ordered K0.5Na0.5AlBiSb3 (Pmn2_1, orthorhombic), temperature: 300 by r²SCAN+rVV10 -> lattice thermal conductivity along c at 300 K by the Boltzmann equation in r2SCAN 0.49 W/(m K)
gallium orthoarsenate (GaAsO4) (Cmmm, orthorhombic), temperature: 300, grain: 20 by r2SCAN -> lattice thermal conductivity along c at 300 K by the Boltzmann equation in r2SCAN 41.18 W/(m K)